Computed values

r2SCAN gives Y4Ni13C4 in Cmmm, no. 65 a computed band gap of 0.0 eV.

r²SCAN+U predicts that KFe(HPO3)2 in P6_3mc, no. 186 has a net magnetic moment of 0.0 μB per atom.

r²SCAN+rVV10 predicts that NaI2 in C2/c, no. 15 has a states at the Fermi level per eV per atom of its element (I 5p) of 0.22.

r²SCAN+rVV10 shifted to the HSE06 gap gives RbHg2BSe4 in I222, no. 23 a refractive index at long wavelengths of 2.62, an electronic permittivity of 6.88, a refractive index at 589 nm of 2.93, a birefringence at long wavelengths of 0.536, a birefringence at 589 nm of 0.811 and an onset of direct absorption at 1 per μm of 1.83 eV.

r2SCAN gives PdPt3In in Pnma, no. 62 a field gradient Vzz (Pd) of -2.37 ×10²¹ V/m², a field gradient's asymmetry (Pd) of 0.36, a quadrupole coupling size (Pd) of 37.9 MHz, a highest NQR line (Pd) of 11.1 MHz, a field gradient Vzz (In) of -1.55 ×10²¹ V/m² and a field gradient's asymmetry (In) of 0.01.

r2SCAN gives Hf3Pd12Au in P4/mmm, no. 123 a reflectance (450 nm) of 62 %, a reflectance (550 nm) of 61 %, a reflectance (633 nm) of 55 % and a reflectance (650 nm) of 53 %.

r2SCAN predicts that Sc4RhInGa2 in R-3m, no. 166 has a permittivity at 633 nm (ε1) of 2.0 and a permittivity at 633 nm (ε2) of 15.

r2SCAN gives La5Sn3C in P6_3/mcm, no. 193 a states at Fermi level with spin-orbit coupling of 0.79 per eV per atom.